Computed values

The etch step (*O)SiF3 + HCl(g) + H2O(g) → *OH + H2O(g) + SiClF3(g) (HCl breaking the last Si-O back bond, with H2O as the proton's relay; once the site has reacted with 2 HF) on amorphous SiO₂ with an OH coverage of 4.1 nm⁻² (site with one Si atom initially bonded to three F (1.56, 1.57, 1.57 Å) and one O (1.60 Å), 1.45 nm² surface cell) was studied in RPBE//r²SCAN+rVV10 (remark: r2SCAN+rVV10 missed its lab check on barriers; one patch of a glass that a learned potential made; one site of one small amorphous model; the surface is metastable, as it has a lower form), where its intrinsic activation energy (relative to the adsorbed reactant) equals 1.01 eV, its ΔETS (relative to the separated reactants) equals 0.92 eV, its activation energy of the reverse reaction, measured from the adsorbed products equals 0.78 eV and its maximum energy climb along the path through desorption, from any state to a later one equals 1.01 eV. Within RPBE//r²SCAN+rVV10, the etch step (*Si)2(*SiH)Si(OH) + HF(g) + HF(g) → (*Si)2(*SiH)SiF + HF(g) + H2O(g) (HF replacing OH, with a second HF as the proton's relay) on Si(100) 2×1 with each dimer OH-capped on one atom and H-capped on the other, the OH-capped atoms all on the same side of the row (lateral cell area of 1.18 nm²) (remark: r2SCAN+rVV10 missed its lab check on barriers; a barrierless path may exist; a higher saddle may lie on the way; the saddle covers only a later part of the step; the surface is metastable, as it has a lower form) is found to have an intrinsic activation energy (relative to the adsorbed reactant) of 0.78 eV and a maximum energy climb along the path through desorption, from any state to a later one of 0.78 eV. The etch step (*Ge)3GeBr + HF(g) → (*Ge)2GeBrF + *GeH (HF breaking the Ge-Ge back bond) on Ge(111), with one H on each top Ge atom (1.25 nm² cell) was studied in HSE06-D3(BJ)//r²SCAN+rVV10 (remark: r2SCAN+rVV10 missed its lab check on barriers), where its intrinsic activation energy (relative to the adsorbed reactant) equals 2.47 eV, its ΔETS (relative to the separated reactants) equals 2.20 eV and its reverse activation barrier, Ea,rev equals 1.39 eV. The reaction C(CH3)3* → H* + CH2C(CH3)2(g) (β-hydride elimination; the group's β H atom goes to the As atom that bore the alkyl) at the two atoms of one dimer (As-C(CH3)3 and bare As) on otherwise clean (001) surface of GaAs in the β2(2×4) structure (top dimer, 2.55 nm² surface cell) was studied in rev-vdW-DF2//r²SCAN+rVV10 (remark: not checked against measurements; a higher saddle may lie on the way; a lower path may exist; other bonds change too; the saddle covers only part of the step; the surface rearranged as it relaxed), where its Ea equals 1.65 eV and its reverse reaction barrier relative to the adsorbed product state equals 0.48 eV. The etch step (*N)2SiF2 + H2O(g) → (*N)SiF2(OH) + *NH (H2O breaking the Si-N back bond; once the site has reacted with 1 HF; the site also has a dative bond to *NH2) on β-Si₃N₄(0001) (F: 6.0 nm⁻², NH: 6.0 nm⁻²) (periodic slab with a lateral area of 1.50 nm²) was studied in HSE06-D3(BJ)//r²SCAN+rVV10 with a ωB97M-V cluster correction (remark: r2SCAN+rVV10 missed its lab check on barriers; a higher saddle may lie on the way; a lower path may exist), where its energy barrier from the adsorbed reactants to the transition state equals 1.23 eV and its ΔETS vs. isolated reactants equals 0.85 eV. Within rev-vdW-DF2//r²SCAN+rVV10, the ligand transfer F* + Al(C2H5)3 → C2H5* + AlF(C2H5)2, which hands C2H5 to a top Al atom (originally bonded to 3 O and 3 F) on fluorinated α-Al2O3(0001), with 15.3 F per nm² (1.37 nm² cell) (remark: r2SCAN+rVV10 missed its lab check on barriers; a surface atom is also pulled from its site) is found to have an intrinsic activation energy (relative to the adsorbed reactant) of 1.48 eV, a ΔETS (relative to the separated reactants) of 0.99 eV and an activation energy of the reverse reaction, measured from the adsorbed products of 0.87 eV. Within HSE06-D3(BJ)//r²SCAN+rVV10 with a ωB97M-V cluster correction, the etch step (*Ge)2(*GeH)Si(OH) + HF(g) → (*Ge)2SiF(OH) + *GeH2 (HF breaking the Si-Ge dimer bond) on OH/H-terminated Si₀.₅Ge₀.₅(100) (OH on Si and H on Ge in each dimer, alternating sides of the row) (Si site, starting coordination 1 O (1.66 Å) + 3 Ge (2.39, 2.39, 2.46 Å), rupture of the 2.46 Å bond, lateral cell area 1.22 nm²) (remark: r2SCAN+rVV10 missed its lab check on barriers; one random arrangement of the alloy) is found to have an energy barrier from the adsorbed reactants to the transition state of 1.74 eV, a ΔETS vs. isolated reactants of 1.13 eV and a reverse activation barrier of 2.61 eV. The reaction O-H* + Sn(NMe2)4 → O-Sn(NMe2)3* + HNMe2 (first ligand exchange) on hydroxylated monoclinic-phase HfO₂(1̄11) slab with 2.3 on-top OH, 2.3 bridging OH and 2.3 H₂O per nm² (1.31 nm² slab cell) was studied in ωB97M-V//r²SCAN+rVV10 (remark: r2SCAN+rVV10 missed its lab check on barriers; a barrierless path may exist), where its activation barrier from the adsorbed state equals 0.16 eV, its energy of the transition state above the separated reactants equals -1.07 eV and its reverse reaction barrier relative to the adsorbed product state equals 0.14 eV.